Calculated properties

Within r²SCAN+U, triclinic Fe3F8·2H2O in P-1 is found to have an elastic stiffness C24 of 4.5 GPa, an elastic stiffness C25 of 4.5 GPa, an elastic stiffness C26 of -9.5 GPa, an elastic stiffness C34 of 1.5 GPa, an elastic stiffness C35 of 1.3 GPa and an elastic stiffness C36 of -18.2 GPa.
orthorhombic SrCaAuAl in Amm2 was studied in r²SCAN, where its imaginary part of the dielectric constant due to interband transitions at 3 eV equals 5.0 and its imaginary part of the dielectric constant due to interband transitions at 5 eV equals 4.3.
monoclinic La4Ni5Cu2 in P2/m was studied in r²SCAN, where its NN Ni–Ni separation equals 2.42 angstrom, its Ni–Cu nearest-neighbor distance equals 2.46 angstrom and its La–Ni nearest-neighbor distance equals 2.74 angstrom.
Within r²SCAN, monoclinic Mg4Cu2In5 in P2/m is found to have an average QTAIM charge of Mg of 1.54 e, an average QTAIM charge of Cu of -1.33 e and an average QTAIM charge of In of -0.70 e.
half-Heusler MgPdSb was studied in r²SCAN, where its formation energy from the elements equals -0.67 eV per atom.
orthorhombic Y2CoIrSi4 in Amm2 was studied in r²SCAN, where its volume equals 17.0 Å³/atom.
h-yttrium manganite in P6_3cm was studied in r²SCAN+U, where its net magnetic moment μ equals 0.27 μB/atom. Experimentally, YMnO3 (hexagonal, P63cm) has a saturation moment per atom of 0.04 μB (in a saturating field, average per Mn over oxygen-deficient strained film on Al2O3 with coexisting ferromagnetic and antiferromagnetic regions, SQUID magnetometry).
monoclinic Tl2PbNiO6 in C2 was studied in r²SCAN+U, where its maximum ρλ over the transport axes equals 713 ×10⁻¹⁶ Ω m².
Within r²SCAN+rVV10, monoclinic TlRhCl6 in C2 is found to have a Rh–Cl nearest-neighbor distance of 2.33 angstrom and a Tl–Cl nearest-neighbor distance of 2.61 angstrom.
Within r²SCAN, tetragonal PdPt in I4_1/amd is found to have a maximum ρλ over the transport axes of 7.37 ×10⁻¹⁶ Ω m² and a spin polarization of the current of -10 %.
Within r²SCAN, cubic MgTaCoIr in F-43m is found to have a spectral reflectance R(λ) at 450 nm of 51 %, a spectral reflectance R(λ) at 550 nm of 48 %, a spectral reflectance R(λ) at 633 nm of 49 % and a spectral reflectance R(λ) at 650 nm of 48 %.
L12 Cu3Au in Pm-3m was studied in r²SCAN, where its Cu 3d electron count per atom (filled states) equals 9.8, its normalized first moment of the occupied Cu 3d projected density of states about E_F equals -2.78 eV, its Au 5d electron count per atom (filled states) equals 9.7 and its normalized first moment of the occupied Au 5d projected density of states about E_F equals -5.32 eV.
cubic Rb4PbPa3O12 in Im-3m was studied in HSE, where its calculated band gap equals 0.00 eV.
Within r²SCAN, BaFeGa3 in Pm-3m (remark: metallic, and in good metals electrons carry most of the heat) is found to have a B/G ratio of 1.40, a longitudinal wave speed c_L of 4.39 km s⁻¹, a speed of sound (transverse waves) of 2.66 km s⁻¹, an average acoustic velocity of 2.94 km s⁻¹, a Θ_D of 316 K and a theoretical minimum κ_L of 0.70 W/(m K).
Within r²SCAN, monoclinic Ca2Ti2SnO8 in C2/m is found to have a formation energy from the elements of -3.04 eV per atom.
monoclinic YAu2Zn3 in C2/m was studied in r²SCAN, where its NN Zn–Zn separation equals 2.53 angstrom, its Au–Zn nearest-neighbor distance equals 2.59 angstrom and its Y–Au nearest-neighbor distance equals 3.00 angstrom.
Within r²SCAN, tetragonal VCo5Ga2 in I4/mmm is found to have a vanadium 3d density of states at the Fermi energy per eV per vanadium atom of 0.97, a cobalt 3d density of states at the Fermi energy per eV per cobalt atom of 0.61, a gallium 4s density of states at the Fermi energy per eV per gallium atom of 0.023 and a gallium 4p density of states at the Fermi energy per eV per gallium atom of 0.10.
Within r²SCAN+U+rVV10, trigonal Tl3CuMn2Cl8 in P-3m1 is found to have an average QTAIM charge of Tl of 0.79 e, an average QTAIM charge of Cu of 0.73 e, an average QTAIM charge of Mn of 1.39 e and an average QTAIM charge of Cl of -0.73 e.
trigonal Au6GeBi2 in P-3m1 was studied in HSE, where its calculated band gap equals 0.00 eV.
Within r²SCAN+rVV10, SnGe2TeSe2 in Cmc21 is found to have an elastic stiffness C11 of 108 GPa, an elastic stiffness C12 of -1.4 GPa, an elastic stiffness C13 of 2.2 GPa, an elastic stiffness C22 of 74.1 GPa, an elastic stiffness C23 of -5.2 GPa and an elastic stiffness C33 of 92.7 GPa.
monoclinic Rb2Au2P2S6 in C2/m was studied in HSE, where its calculated band gap equals 2.58 eV.
LaAu(CO3)2 in C2/c was studied in r²SCAN+SOC, where its magnitude of the valence-band spin splitting equals 0.00 meV, its valence-band spin-splitting coefficient α equals 0.00 eV Å, its magnitude of the conduction-band spin splitting equals 0.00 meV and its spin-splitting parameter α of the conduction band equals 0.00 eV Å.
Within r²SCAN, orthorhombic TaPd5Pt6 in Immm is found to have a maximum ρλ over the transport axes of 12.1 ×10⁻¹⁶ Ω m².
NaYSe2 in R-3m was studied in r²SCAN+rVV10 shifted to the HSE06 gap, where its n_⊥c (λ = 589 nm) equals 2.53 and its refractive index n in the crystallographic c direction at λ = 589 nm equals 2.38.